At the r²SCAN+rVV10 level, half-Heusler LiMgBi (space group No. 216) shows a volumetric mass density of 5.18 g/cm^3, a decomposition energy (negative if stable) of -78 meV atom⁻¹ and a cohesive energy of 2.52 eV atom⁻¹.

At the r²SCAN+D4 level, hexagonal ordered Zr0.5Ti0.5Cl2 (space group No. 187) shows a heat of formation of -1.93 eV atom⁻¹.

At the r²SCAN+rVV10 level, monoclinic B1 Be2 O16 P5 (space group No. 3) shows a volumetric mass density of 2.67 g/cm^3 and a cohesive energy of 5.73 eV atom⁻¹.

According to r2SCAN, Sc6Ru7Al16 (space group Fm-3m) has a spectral width of the hyperbolic region of 0.00 eV, a C* of 8, a CIELAB L* of 76, a color coordinate a* of -2, a CIELAB yellow-blue coordinate b* of 7 and a lowest of the three principal plasma energies of 2.57 eV.

According to r2SCAN, monoclinic Mo1 P1 Si1 (space group No. 12) has a volumetric mass density of 5.67 g/cm^3, a decomposition energy (negative if stable) of 161 meV atom⁻¹, a cohesive energy of 4.91 eV atom⁻¹ and a N(EF) of 0.20 per eV per atom.

According to G₀W₀@r²SCAN, before the exciton, tetragonal F5 H1 K1 P1 (space group No. 129) has a theoretical fundamental gap from G0W0 without electron–hole interaction of 12.62 eV.

According to HSE06, of the electrons alone, at long wavelengths, triclinic Bi1 K1 Nb2 O7 (space group No. 1) has a refraction index of 1.996 and a birefringence Δn of 0.212.

At the r²SCAN+rVV10 level, tetragonal I2 In2 Sn3 (space group No. 115) shows a volume per atom of 38.5 Å3/atom.

According to PBEsol, fully quasi-harmonic, tetragonal O1 Os1 P1 Th1 (space group No. 129) has a PBEsol orientation-averaged coefficient of linear thermal expansion α at 300 K in the full quasiharmonic approximation of 7.1 ×10⁻⁶ K⁻¹.

According to r²SCAN, of the electrons alone, at long wavelengths, monoclinic B1 Be2 Cl1 O5 (space group No. 5) has a birefringence Δn of 0.194 and a refraction index of 1.614.

According to r2SCAN, CsCu2S2 (space group I4/mmm) has a volumetric mass density of 4.99 g/cm^3, a cohesive energy of 3.58 eV atom⁻¹ and a N(EF) of 0.61 per eV per atom.

According to r²SCAN+rVV10, Sr2Ag2Te (space group R-3m) has a maximum directional plasma frequency ωp,max of 3.72 eV and a difference between the maximum and minimum plasma frequencies of 1.32 eV.

According to r2SCAN, monoclinic K2 O1 Si1 Te2 (space group No. 4) has a heat of formation of -1.47 eV atom⁻¹.

At the r²SCAN+rVV10 level, Rb5Sb4 (space group C2/m) shows a volume per atom of 43.1 Å3/atom.

According to r²SCAN with independent particles and HSE06's gap, at 500 nm, Rb6W2MoO12 (space group C2/m) (gap: HSE06, wavelength: 500, thickness: 500) has a refractive index at 500 nm (for photon energies below the direct gap) of 1.74 and a birefringence Δn at 500 nm for a photon energy below the direct gap of 0.016.

At the HSE06 level, cubic O6 Pd1 Ra2 Zr1 (space group No. 225) shows a theoretical minimum direct energy gap of 2.56 eV.